formula, symmetry, functional, result, lab value
Hf2Te, C2/m, r²SCAN, ρ 10.10 g/cm3; decomposition energy ΔEd (compound minus competing phases) 26 meV per atom; atomization energy per atom 5.55 eV atom⁻¹; density of states at the Fermi energy 0.58 per eV per atom, -
Hg2CdSe3, Cc, r²SCAN+rVV10, ρ 7.21 g/cm3; decomposition energy ΔEd (compound minus competing phases) 20 meV per atom; atomization energy per atom 2.21 eV atom⁻¹; density of states at the Fermi energy 0.00 per eV per atom, -
Ge3TeSe2, P3m1, r²SCAN+rVV10, ρ 5.74 g/cm3; decomposition energy ΔEd (compound minus competing phases) 56 meV per atom; atomization energy per atom 3.47 eV atom⁻¹, -
Ni3Os2Al6, Immm, r²SCAN, ρ 8.16 g/cm3; decomposition energy ΔEd (compound minus competing phases) 55 meV per atom; atomization energy per atom 5.29 eV atom⁻¹; density of states at the Fermi energy 0.28 per eV per atom, -
Ta33Ni7Si8, I422, r²SCAN, ρ 14.28 g/cm3; decomposition energy ΔEd (compound minus competing phases) 93 meV per atom; atomization energy per atom 7.31 eV atom⁻¹; density of states at the Fermi energy 0.69 per eV per atom, -
AlZr2Te2, I4/mmm, r²SCAN+rVV10, ρ 6.50 g/cm3; decomposition energy ΔEd (compound minus competing phases) 263 meV per atom; atomization energy per atom 4.82 eV atom⁻¹; density of states at the Fermi energy 0.81 per eV per atom, -
LaTiN2, P4/nmm, PBEsol, ρ 6.38 g/cm3; decomposition energy ΔEd (compound minus competing phases) 63 meV per atom; density of states at the Fermi energy 0.34 per eV per atom, -
TaW7C8, P-6m2, r²SCAN, ρ 15.40 g/cm3; decomposition energy ΔEd (compound minus competing phases) 52 meV per atom; atomization energy per atom 7.98 eV atom⁻¹; density of states at the Fermi energy 0.22 per eV per atom, -
Ba2Pt, Pnma, r²SCAN, ρ 5.81 g/cm3; decomposition energy ΔEd (compound minus competing phases) -34 meV per atom; atomization energy per atom 3.97 eV atom⁻¹; density of states at the Fermi energy 0.41 per eV per atom, -
TlIn2F7, C2/m, r²SCAN+rVV10, ρ 6.39 g/cm3; decomposition energy ΔEd (compound minus competing phases) -8 meV per atom; atomization energy per atom 4.08 eV atom⁻¹, -
rhombohedral C60 polymer (carbon), -, r²SCAN+rVV10, ρ 2.02 g/cm3; decomposition energy ΔEd (compound minus competing phases) 436 meV per atom; atomization energy per atom 7.27 eV atom⁻¹, "C (hexagonal, P63/mmc): density 2.26 g/cm³ (293 K); C (phase not stated): cohesive energy 716.67 kJ/mol, or 7.4278 eV per atom (atomisation enthalpy from standard state)"
CsSc4FeOsTe2, Pmm2, r²SCAN, ρ 5.58 g/cm3; decomposition energy ΔEd (compound minus competing phases) 31 meV per atom; atomization energy per atom 4.60 eV atom⁻¹; density of states at the Fermi energy 0.23 per eV per atom, -
TiIrO4, Cmmm, SCAN, ρ 7.98 g/cm3; density of states at the Fermi energy 0.24 per eV per atom, -
B3AsO6, P212121, r²SCAN, ρ 2.57 g/cm3; atomization energy per atom 6.05 eV atom⁻¹, -
TiCu2Si2, I4/mmm, r²SCAN, ρ 5.71 g/cm3; decomposition energy ΔEd (compound minus competing phases) 67 meV per atom; atomization energy per atom 4.66 eV atom⁻¹; density of states at the Fermi energy 0.22 per eV per atom, -
Mn2CoSi, P4/nmm, r²SCAN, ρ 7.27 g/cm3; decomposition energy ΔEd (compound minus competing phases) 23 meV per atom; atomization energy per atom 4.32 eV atom⁻¹; density of states at the Fermi energy 0.35 per eV per atom, -